Simulation summary

Bi2Te3-type In2Te3, Sn at the In position (SnIn), 1 out of 14 by DFT (LDA) => density of states within about 0.4 eV of the Fermi energy 0.390 states/eV per atom
Co2PtCu5 in Cmmm, Ru at the Co position (RuCo) (next to 2 Co and 10 Cu), 1 out of 8 by DFT (LDA) => density of states within about 0.4 eV of the Fermi energy 0.972 states/eV per atom, spin polarization near EF -56.77 %, largest atomic spin magnetic moment 1.564 Bohr magnetons